Computed values

With GGA-PBEsol, we obtain for a neutral Zn-on-Mg antisite (site 2 of 3) in Mg3ZnO4 (C2/m) (32-atom cell, from the pure elements) an energy of formation of 2.57 eV.

Calculations on a neutral vacancy on the Ba sublattice (site 1 of 2) in Ba3Fe2InO9 (P-3m1) (supercell of 30 atoms) with HSE yield a total spin moment per cell of 16.62 μB and a largest atomic spin magnetic moment of 3.428 μB.

With GGA-PBEsol, we obtain for CaBi2O6 (P-31m) a theoretical Eg^dir of 1.357 eV.

With HSE, we obtain for a Cd dopant on a Tl site (site 2 of 2) in LaScTl2Se4 (P2/m) (1 out of 8) (remark: doubtful: a hybrid seldom loses a moment, so this one has probably kept a false state from its start) a theoretical widest gap in the density of states around EF of 1.024 eV, a theoretical electronic gap between occupied and empty levels of 0.000 eV, a total spin moment per cell of 0.000 μB and a largest atomic spin magnetic moment of 0.000 μB.

Calculations on Mn2Pd3Ag4Au2 (C2/m) with HSE (remark: doubtful: it includes the strain energy of another functional's geometry) yield a mixing energy relative to Mn2Pd3Au6 and Mn2Pd3Ag6 in the C2/m structure of -20.98 meV/atom.

With rVV10, we obtain for a Pt dopant on a Fe site (next to 4 Al and 4 Fe) in Fe3Al (Fm-3m) (x_Pt = 16.7%) a DOS near EF (about ±0.4 eV) of 0.753 states/eV per atom, a spin polarisation in the vicinity of the Fermi level of -24.88 %, a total spin moment per cell of 10.57 μB and a largest atomic spin magnetic moment of 2.574 μB.

With r²SCAN, we obtain for SrB6 (Pm-3m) a lattice parameter a of 4.191 Å, a density ρ of 3.441 g cm⁻³, a mean nearest-neighbour distance of 1.901 Å and a shortest interatomic distance of 1.703 Å. Experiment gives it a = 4.2 Å (CaB6 type (D21)) and a density of 3.3 g/cm³.

Calculations on a neutral vacancy on the Mn sublattice in Mg2MnSe3 (Cm) (supercell of 30 atoms) with HSE (remark: not the ground state) yield a theoretical widest gap in the density of states around EF of 2.277 eV, a total spin moment per cell of 18 μB and a largest atomic spin magnetic moment of 4.470 μB.